Computed values

crystal	symmetry	system	functional	remark	result
AlN4Sc2Y	Cm	-	PET-OMAD-S (machine-learned potential)	without LO-TO splitting	highest optical phonon frequency at Γ 652 1/cm
titanium dioxide (TiO2)	-	thin film exposing the (100) face, thickness ~14 Å, Se replacing the outermost O atoms	DFT-LDA	-	work function φ 5.6 eV